crystal, case, functional, remark, standard-state Gibbs free energy change (25 °C) [kJ mol⁻¹]
"aqueous conversion of [Ti(C2H4NO2)(OH)(H2O)3]²⁺ (distorted octahedral, singlet, ligand bound by 1 O on N and 1 carbonyl O, protonated at amide N) to [Ti(C2H4NO2)(OH)(H2O)4]²⁺ (pentagonal bipyramidal, singlet, ligand bound by 1 O on N and 1 carbonyl O, protonated at amide N)", "balanced by liquid water; ligand, in any protonation state: acetohydroxamate", ωB97M-V/SMD//B3LYP-D4 with no outer waters, not checked against measurements, 6.7
"aqueous conversion of [Ca(C3H2O4)(OH)(H2O)5]⁻ (capped octahedral, singlet, ligand bound by 1 carboxyl O) to [Ca(C3H2O4)(OH)(H2O)5]⁻ (capped trigonal prismatic, singlet, ligand bound by 1 carboxyl O)", "ligand, in any protonation state: malonate", ωB97M-V/SMD//B3LYP-D4 with 12 explicit outer waters and a learned potential's vibrations, not checked against measurements; unsure by about 10 kJ/mol, 4.0
"aqueous conversion of [Pb(C2HO4)(H2O)2]⁺ (distorted seesaw, singlet, ligand bound by 2 carboxyl O, protonated at carboxyl O) to [Pb(C2HO4)(H2O)4]⁺ (square pyramidal, singlet, ligand bound by 1 carboxyl O, protonated at carboxyl O)", "balanced by liquid water; ligand, in any protonation state: oxalate", LC-ωPBE-D3(BJ)/SMD//B3LYP-D4 with no outer waters, not checked against measurements, 23.3
"aqueous conversion of [TiCl2(OH)2(H2O)2]⁻ (distorted octahedral, doublet) to [TiCl2(OH)2(H2O)]⁻ (trigonal bipyramidal, doublet)", balanced by liquid water, LC-ωPBE-D3(BJ)/SMD//B3LYP-D4 with no outer waters, not checked against measurements, -4.1
"aqueous conversion of [Sc(C6H4O2)2(H2O)2]⁻ (distorted octahedral, singlet, ligand bound by 4 phenolic O) to [Sc(C6H4O2)2(H2O)3]⁻ (octahedral, singlet, ligand bound by 3 phenolic O)", "balanced by liquid water; ligand, in any protonation state: catecholate", ωB97M-V/SMD//B3LYP-D4 with no outer waters, not checked against measurements, 35.0
"the aqueous conversion of [Mn(C6H5O2)(H2O)4]⁺ (octahedral, sextet, ligand bound by 1 phenolic O and 1 phenolic OH, protonated at coordinated phenolic O) to [Mn(C6H5O2)(H2O)3]⁺ (trigonal bipyramidal, sextet, ligand bound by 1 phenolic O and 1 phenolic OH, protonated at coordinated phenolic O)", "balanced by liquid water; ligand, in any protonation state: catecholate", LC-ωPBE-D3(BJ)/SMD//B3LYP-D4 with no outer waters, not checked against measurements, 10.9
"aqueous conversion of [In(C4H4O6)(OH)(H2O)4] (octahedral, singlet, ligand bound by 1 carboxyl O, protonated at alcohol O ×2) to [In(C4H4O6)(OH)(H2O)3] (octahedral, singlet, ligand bound by 1 alcohol OH and 1 carboxyl O, protonated at alcohol O and coordinated alcohol O)", "balanced by liquid water; ligand, in any protonation state: L-tartrate", r2SCAN-D4/SMD//B3LYP-D4 with no outer waters, not checked against measurements, 10.5
"the aqueous conversion of [TeOCl(OH)2(H2O)]⁻ (distorted square pyramidal, singlet) to [TeOCl(OH)2]⁻ (seesaw, singlet)", balanced by liquid water, PBE0-D3(BJ)/SMD//B3LYP-D4 with no outer waters, not checked against measurements, -16.0
"aqueous conversion of [Ce(C2H4NO2)3(H2O)3] (tricapped trigonal prismatic, doublet, ligand bound by 3 amine N and 3 carboxyl O) to [Ce(C2H4NO2)3(H2O)2] (dodecahedral, doublet, ligand bound by 3 amine N and 3 carboxyl O)", "balanced by liquid water; ligand, in any protonation state: glycinate", LC-ωPBE-D3(BJ)/SMD//B3LYP-D4 with no outer waters, not checked against measurements, -9.1
"the aqueous conversion of [La(C2H4NO2)2(H2O)5]⁺ (capped square antiprismatic, singlet, ligand bound by 2 amine N and 2 carboxyl O) to [La(C2H4NO2)2(H2O)4]⁺ (dodecahedral, singlet, ligand bound by 2 amine N and 2 carboxyl O)", "balanced by liquid water; ligand, in any protonation state: glycinate", PBE0-D3(BJ)/SMD//B3LYP-D4 with no outer waters, not checked against measurements, -4.4
"aqueous conversion of [VCl2(OH)2(H2O)2]⁻ (octahedral, triplet) to [VCl2(OH)2(H2O)]⁻ (trigonal bipyramidal, triplet)", balanced by liquid water, ωB97M-V/SMD//B3LYP-D4 with 12 explicit outer waters and a learned potential's vibrations, not checked against measurements; unsure by about 10 kJ/mol, 13.0
"aqueous conversion of [TiO(C2H6O2)(H2O)3]²⁺ (distorted octahedral, singlet, ligand bound by 2 alcohol OH, protonated at coordinated alcohol O ×2) to [Ti(C2H5O2)(OH)(H2O)4]²⁺ (octahedral, singlet, ligand bound by 1 alcohol O, protonated at alcohol O)", "balanced by liquid water; ligand, in any protonation state: ethylene glycol", LC-ωPBE-D3(BJ)/SMD//B3LYP-D4 with no outer waters, not checked against measurements, 17.7
"the aqueous conversion of [Au(SO4)2(H2O)2]⁻ (square planar, singlet, ligand bound by 2 sulfuryl O) to [Au(HSO4)(SO4)(OH)]⁻ (square planar, singlet, ligand bound by 3 sulfuryl O, protonated at sulfuryl O)", "balanced by liquid water; ligand, in any protonation state: sulfate", LC-ωPBE-D3(BJ)/SMD//B3LYP-D4 with no outer waters, not checked against measurements, 3.0
"the aqueous conversion of [TaO(C6H8N3O2)(OH)2] (distorted octahedral, singlet, ligand bound by 1 amine N, 1 carboxyl O and 1 ring N, protonated at ring N) to [TaO(C6H9N3O2)(OH)3] (octahedral, singlet, ligand bound by 1 amine N and 1 carboxyl O, protonated at ring N ×2)", "balanced by liquid water; ligand, in any protonation state: L-histidinate", ωB97M-V/SMD//B3LYP-D4 with no outer waters, not checked against measurements, 27.4
"aqueous conversion of [Ag(C2HO4)(H2O)2] (distorted T-shaped, singlet, ligand bound by 1 carboxyl O, protonated at carboxyl O) to [Ag(C2HO4)(H2O)] (linear, singlet, ligand bound by 1 carboxyl O, protonated at carboxyl O)", "balanced by liquid water; ligand, in any protonation state: oxalate", PBE0-D3(BJ)/SMD//B3LYP-D4 with no outer waters, not checked against measurements, -2.1
"the aqueous conversion of [VO(C6H4O2)(OH)2(H2O)]⁻ (distorted octahedral, singlet, ligand bound by 2 phenolic O) to [VO2(C6H5O2)(OH)]⁻ (tetrahedral, singlet, ligand bound by 1 phenolic O, protonated at phenolic O)", "balanced by liquid water; ligand, in any protonation state: catecholate", ωB97M-V/SMD//B3LYP-D4 with no outer waters, not checked against measurements, -20.5
"aqueous conversion of [Hf(C2H5O2)(OH)(H2O)6]²⁺ (dodecahedral, singlet, ligand bound by 1 alcohol O, protonated at alcohol O) to [Hf(C2H5O2)(OH)(H2O)5]²⁺ (pentagonal bipyramidal, singlet, ligand bound by 1 alcohol O, protonated at alcohol O)", "balanced by liquid water; ligand, in any protonation state: ethylene glycol", PBE0-D3(BJ)/SMD//B3LYP-D4 with no outer waters, not checked against measurements, -14.0
"aqueous conversion of [Nb(O2)3(H2O)2]⁻ (roughly dodecahedral, singlet, ligand bound by 6 O) to [Nb(HO2)(O2)2(OH)]⁻ (pentagonal pyramidal, singlet, ligand bound by 5 O, protonated at O)", "balanced by liquid water; ligand, in any protonation state: peroxide", ωB97M-V/SMD//B3LYP-D4 with no outer waters, not checked against measurements, 11.6
"aqueous conversion of [Ca(C2H3O2)(OH)(H2O)4] (distorted capped octahedral, singlet, ligand bound by 2 carboxyl O) to [Ca(C2H3O2)(OH)(H2O)3] (octahedral, singlet, ligand bound by 2 carboxyl O)", "balanced by liquid water; ligand, in any protonation state: acetate", LC-ωPBE-D3(BJ)/SMD//B3LYP-D4 with no outer waters, not checked against measurements, -7.2
"aqueous conversion of [Bi(NH2OH)(OH)(H2O)6]²⁺ (distorted dodecahedral, singlet, ligand bound by 1 amine N, protonated at O on N) to [Bi(NH2OH)(OH)(H2O)4]²⁺ (octahedral, singlet, ligand bound by 1 O on N, protonated at amine N)", "balanced by liquid water; ligand, in any protonation state: hydroxylamine", PBE0-D3(BJ)/SMD//B3LYP-D4 with no outer waters, not checked against measurements, -20.4
"aqueous conversion of [Fe(CN)2(H2O)4]⁺ (octahedral, doublet, ligand bound by 2 C) to [Fe(CN)2(H2O)4]⁺ (octahedral, sextet, ligand bound by 2 C)", "ligand, in any protonation state: cyanide", r2SCAN-D4/SMD//B3LYP-D4 with no outer waters, not checked against measurements, 12.2
"aqueous conversion of [Fe(C2H8N2)(OH)(H2O)3]⁺ (distorted octahedral, quintet, ligand bound by 2 amine N) to [Fe(C2H8N2)(OH)(H2O)2]⁺ (trigonal bipyramidal, quintet, ligand bound by 2 amine N)", "balanced by liquid water; ligand, in any protonation state: ethylenediamine", r2SCAN-D4/SMD//B3LYP-D4 with no outer waters, not checked against measurements, -4.8
"aqueous conversion of [Fe(C4H5NO4)(H2O)3]⁺ (distorted octahedral, sextet, ligand bound by 1 amine N and 2 carboxyl O) to [Fe(C4H5NO4)(H2O)3]⁺ (octahedral, sextet, ligand bound by 1 amine N and 2 carboxyl O)", "ligand, in any protonation state: iminodiacetate", LC-ωPBE-D3(BJ)/SMD//B3LYP-D4 with no outer waters, not checked against measurements, 0.6
"the aqueous conversion of [Ce(C4H4O4)(H2O)8]⁺ (capped square antiprismatic, doublet, ligand bound by 1 carboxyl O) to [Ce(C4H4O4)(H2O)6]⁺ (dodecahedral, doublet, ligand bound by 2 carboxyl O)", "balanced by liquid water; ligand, in any protonation state: succinate", LC-ωPBE-D3(BJ)/SMD//B3LYP-D4 with no outer waters, not checked against measurements, -9.0
"the aqueous conversion of [ScBr(H2O)5]²⁺ (octahedral, singlet) to [ScBr(H2O)6]²⁺ (pentagonal bipyramidal, singlet)", balanced by liquid water, ωB97M-V/SMD//B3LYP-D4 with no outer waters, not checked against measurements, 8.8
"aqueous conversion of [Cd(C2H7NO)2(H2O)2]²⁺ (octahedral, singlet, ligand bound by 2 alcohol OH and 2 amine N, protonated at coordinated alcohol O ×2) to [Cd(C2H7NO)2(H2O)3]²⁺ (octahedral, singlet, ligand bound by 1 alcohol OH and 2 amine N, protonated at alcohol O and coordinated alcohol O)", "balanced by liquid water; ligand, in any protonation state: ethanolamine", ωB97M-V/SMD//B3LYP-D4 with 12 explicit outer waters and a learned potential's vibrations, not checked against measurements; unsure by about 10 kJ/mol, 16.0
"aqueous conversion of [WO2(C3H4O3)(OH)(H2O)]⁻ (distorted octahedral, singlet, ligand bound by 1 alcohol O and 1 carboxyl O) to [WO2(C3H4O3)(OH)]⁻ (trigonal bipyramidal, singlet, ligand bound by 1 alcohol O and 1 carboxyl O)", "balanced by liquid water; ligand, in any protonation state: L-lactate", r2SCAN-D4/SMD//B3LYP-D4 with no outer waters, not checked against measurements, 4.6
"aqueous conversion of [Sb(C4H4O6)(OH)4]⁻ (octahedral, singlet, ligand bound by 1 alcohol O and 1 carboxyl O, protonated at alcohol O and carboxyl O) to [Sb(C4H3O6)(OH)3]⁻ (octahedral, singlet, ligand bound by 1 alcohol O and 2 carboxyl O, protonated at alcohol O)", "balanced by liquid water; ligand, in any protonation state: L-tartrate", LC-ωPBE-D3(BJ)/SMD//B3LYP-D4 with no outer waters, not checked against measurements, -4.1
"aqueous conversion of [Hf(C9H6NO)(OH)5]²⁻ (pentagonal bipyramidal, singlet, ligand bound by 1 phenolic O and 1 ring N) to [Hf(C9H6NO)(OH)5]²⁻ (octahedral, singlet, ligand bound by 1 phenolic O)", "ligand, in any protonation state: 8-hydroxyquinolinate", ωB97M-V/SMD//B3LYP-D4 with 12 explicit outer waters and a learned potential's vibrations, not checked against measurements; unsure by about 10 kJ/mol, 18.0
"aqueous conversion of [La(C3H2O4)(OH)(H2O)6] (square antiprismatic, singlet, ligand bound by 1 carboxyl O) to [La(C3H2O4)(OH)(H2O)3] (octahedral, singlet, ligand bound by 2 carboxyl O)", "balanced by liquid water; ligand, in any protonation state: malonate", ωB97M-V/SMD//B3LYP-D4 with 12 explicit outer waters and a learned potential's vibrations, not checked against measurements; unsure by about 10 kJ/mol, 23.0
"aqueous conversion of [Ce(C6H6O7)(H2O)5]²⁺ (square antiprismatic, singlet, ligand bound by 1 alcohol O and 2 carboxyl O, protonated at carboxyl O ×2) to [Ce(C6H6O7)(H2O)6]²⁺ (tricapped trigonal prismatic, singlet, ligand bound by 1 alcohol O and 2 carboxyl O, protonated at carboxyl O ×2)", "balanced by liquid water; ligand, in any protonation state: citrate", PBE0-D3(BJ)/SMD//B3LYP-D4 with no outer waters, not checked against measurements, 23.4
"aqueous conversion of [Ru(C2H3O2)2(OH)(H2O)3] (octahedral, doublet, ligand bound by 2 carboxyl O) to [Ru(C2H3O2)2(OH)(H2O)2] (octahedral, doublet, ligand bound by 3 carboxyl O)", "balanced by liquid water; ligand, in any protonation state: acetate", ωB97M-V/SMD//B3LYP-D4 with no outer waters, not checked against measurements, 17.5